Simulation summary

Sc3ZnN [Pm-3m]
functional: r2SCAN, with independent particles
extinction coefficient k of the film at 193 nm: 1.83
193 nm refractive index (RI) of the film: 1.16
thickness needed to block 193 nm light to OD 3: 61 nm

Er-V-Al compound ErV₄Al₈ [I4/mmm, No. 139]
functional: r2SCAN, with independent particles
extinction coefficient k of the film at 193 nm: 2.69
193 nm refractive index (RI) of the film: 1.50